| crystal | space group | system | method | remark | result | experiment |
|---|---|---|---|---|---|---|
| Zn2AlGa3Se4S4 | P222 | - | PBEsol | - | electron effective mass 0.20 electron masses | - |
| ScPt2Si | Cmcm | (110) surface, 3.4 Å film | LDA | doubtful | density of states within about 0.2 eV of the Fermi level 0.427 states/eV per atom | - |
| Au-Ag compound Au₂Ag₃ | Immm | - | MS-B86bl | - | density of states within about 0.2 eV of the Fermi level 0.259 states/eV per atom | - |
| Sc3As2Se | Immm | (010) surface, 10.8 Å film | HSE06 | - | work function 3.37 eV | - |
| Fe₆GaGe (iron gallium germanide) | Amm2 | - | MS-B86bl | - | magnetic moment 1.66 μB per atom | - |
| half-Heusler ZrRuSb | - | Sb-site Pb (Pb_Sb), with 12.5% lead | MGGAC | - | density of states within about 0.4 eV of the Fermi level 1.069 states/eV per atom | - |
| BaAl₂S₄ (barium aluminum sulfide) | P4/nbm | (100) face, slab thickness = 3.8 Å | HSE06 | - | calculated smallest direct gap 3.977 eV | bulk BaAl2S4 (cubic, Pa-3): band gap 4.1 eV |
| PVS₄ | C2/m | 2D form, 1 ML | rVV10 | - | calculated band gap 0.00 eV | - |